{"formula": "low-density amorphous InGaZnO₄ (5.53 g/cm³)", "case": "O atom (neighbours In at 2.10 Å (which has 5 O), In at 2.17 Å (5 O), In at 2.26 Å (6 O), In at 2.35 Å (6 O); 2.31 Å from the defect) at an O vacancy (charge +2; the missing O was bonded to 2 In and 2 Ga; nearest metals In at 2.3 Å, Ga at 2.5 Å, In at 2.6 Å, Ga at 3.0 Å and Ga at 3.3 Å)", "xc": "r2SCAN", "remark": "such values missed their lab check; a learned potential made the glass", "oxygen-17 quadrupolar coupling C_Q [MHz]": 2.58, "electric-field-gradient (EFG) asymmetry η": 0.78}
{"formula": "fluorine transfer from adsorbed PF₃ to the Si-terminated (101̄1) surface of hexagonal MoSi₂ to form adsorbed PF₂", "xc": "rev-vdW-DF2", "remark": "not checked against measurements; the surface itself rearranges", "energy change of the surface reaction, each species adsorbed on its own [eV]": -0.81}
{"formula": "amorphous SiO2 with 4.1 OH per nm²", "case": "O atom (in CO2; bonded to C, and to Si of the surface; accepting an H bond from O) of reacted CO2 (inserted into a surface Si-O bond), coverage 0.69 per nm²", "xc": "PBEsol ΔSCF on r2SCAN+rVV10 geometries", "remark": "not checked against measurements; one small patch, and a learned potential made the glass; the surface is metastable, as it has a lower form; other products may be lower", "O 1s core-level shift with respect to C-bound O in gaseous CO₂ [eV]": -1.95}
{"formula": "O vacancy in monoclinic HfO₂(010) stack with TiN(001) electrodes and 3.7 extra O per nm²", "case": "N = 9.4×10¹³ cm⁻², m-HfO₂ site coordinated to 3 Hf, 6.7 Å from the electrode's outermost plane at interface 1", "xc": "r2SCAN", "remark": "one site in one model", "charge state of the defect when the electrode sets the Fermi level [e]": 2, "electron transfer to the electrode from the defect (QTAIM/Bader), number of electrons": 1.05, "nearest Hf-Hf distance spanning the vacancy [Å]": 3.78}
{"formula": "freestanding nanosheet of polar Pmn2_1-phase HfO₂ with (110) faces and 4 cation layers", "case": "pristine surface, indexed using lattice parameters 3.4, 5.1 and 3.8 Å", "xc": "HSE06 on r2SCAN+rVV10 geometries", "remark": "not checked against measurements; the k-mesh can miss a band edge", "average ionization potential of the two surfaces [eV]": 7.53, "EA (average of both surfaces) [eV]": 2.34, "calculated VBM–CBM gap (counting any surface states) [eV]": 5.19}
{"formula": "elementary step *Al(CH₃)₃Br + *MoO₂Br → *Al(CH₃)₂Br + *MoO₂(CH₃)Br on the Mo(111) surface", "xc": "RPBE//rev-vdW-DF2", "remark": "close to its periodic image, so may depend on the cell's size; only an estimate, as no saddle converged; further bonds break past the saddle", "activation energy relative to the separately adsorbed reactants [eV]": 0.73}
{"formula": "amorphous Si₃N₄ with surface densities of 4.3 NH₂ and 4.3 NH per nm²", "case": "MoO2Cl2 adsorbed on a full inhibitor layer of hexafluoroacetylacetone (enol) (bound by Hhfac + NH2* → C5HO2F6* + NH3; 1.7 per nm²), slab cell with a surface area of 1.16 nm²", "xc": "r2SCAN+rVV10", "remark": "not checked against measurements; one patch of a glass that a learned potential made; the slab has a lower form", "non-dissociative adsorption energy (negative if bound) [eV]": -0.48}
{"formula": "isolated O atom on a single WSe₂ layer", "xc": "transition-state theory on rev-vdW-DF2 with r2SCAN+rVV10's prefactor", "remark": "the same calculation in r2SCAN+rVV10 missed its lab check on barriers; the saddle lies beneath the surface", "single-path hopping rate in the most favorable direction at 25 °C [s⁻¹]": 7.5e-24, "single-path hopping rate in the most favorable direction at 100 °C [s⁻¹]": 1.5e-16, "single-path hopping rate in the most favorable direction at 250 °C [s⁻¹]": 3.2e-08, "single-path hopping rate in the most favorable direction at 400 °C [s⁻¹]": 0.0014}
{"formula": "bare Ru(0001)", "case": "band of the antisymmetric N-C stretch of CH3 bonded to N (mixed with the skeletal bend at Hf bonded to three N and three Ru; one mode per cell) at the reacting site after the step Hf(NMe2)4 → Hf(NMe2)3* + NMe2*, 1.0 nm² cell", "xc": "rev-vdW-DF2", "remark": "the product may have lower forms", "mean bond distance of the stretching bonds [Å]": 1.451}
{"formula": "H:Si(100)-2×1 with both atoms of every dimer singly terminated", "case": "reaction Si-H* + ZrCl4 → Si-Cl* + ZrHCl3 (ligand's swap with surface hydrogen), lateral cell size 1.18 nm²", "xc": "transition-state theory on RPBE//r2SCAN+rVV10", "remark": "not checked against measurements; the products lie above the transition state", "log10(r/s⁻¹) per free site from the gas at 1 Torr and 100 °C": -21.0, "log10(r/s⁻¹) per free site from the gas at 1 Torr and 200 °C": -16.4, "log10(r/s⁻¹) per free site from the gas at 1 Torr and 300 °C": -13.4, "log10(r/s⁻¹) per free site from the gas at 1 Torr and 400 °C": -11.2}
{"formula": "antipolar orthorhombic (Pbca) ZrO2 with La on 3.12% of the cation sites, Gd on 3.12% of the cation sites and compensating vacancies on 1.56% of the O sites", "case": "stress-free, one quasi-random Zr30LaGdO63 cell", "xc": "PBEsol", "remark": "not checked against measurements", "smallest pseudocubic lattice constant [Å]": 5.043, "median of the three pseudocubic lattice parameters [Å]": 5.107, "long-axis lattice parameter of the pseudocubic cell [Å]": 5.268}
{"formula": "the gas-phase reaction WOF4 → WF4 + O", "xc": "ωB97M-V//PBE0-D3(BJ)", "remark": "not checked against measurements", "bond-breaking enthalpy at 298 K [kJ/mol]": 666.0, "reaction free energy at 298 K and 1 bar [kJ/mol]": 621, "reaction free energy at 500 K and 1 bar [kJ/mol]": 590, "reaction free energy at 700 K and 1 bar [kJ/mol]": 559}
{"formula": "an isolated pair of neutral B and Sb atoms", "case": "lowest electronic state found", "xc": "scalar-relativistic r2SCAN", "energy of the highest occupied orbital at an internuclear distance of 0.9 Å [eV]": -7.98, "energy of the highest occupied orbital at an internuclear distance of 1 Å [eV]": -7.85, "energy of the highest occupied orbital at an internuclear distance of 1.1 Å [eV]": -7.75, "energy of the highest occupied orbital at an internuclear distance of 1.2 Å [eV]": -7.48, "energy of the highest occupied orbital at an internuclear distance of 1.3 Å [eV]": -7.17, "energy of the highest occupied orbital at an internuclear distance of 1.4 Å [eV]": -6.87}
{"formula": "an isolated pair of neutral O and Ne atoms", "case": "lowest electronic state found", "xc": "scalar-relativistic r2SCAN", "energy of the highest occupied orbital at an internuclear distance of 0.7 Å [eV]": -2.23, "energy of the highest occupied orbital at an internuclear distance of 0.8 Å [eV]": -3.36, "energy of the highest occupied orbital at an internuclear distance of 0.9 Å [eV]": -4.43, "energy of the highest occupied orbital at an internuclear distance of 1 Å [eV]": -5.27, "energy of the highest occupied orbital at an internuclear distance of 1.1 Å [eV]": -5.92, "energy of the highest occupied orbital at an internuclear distance of 1.2 Å [eV]": -6.42}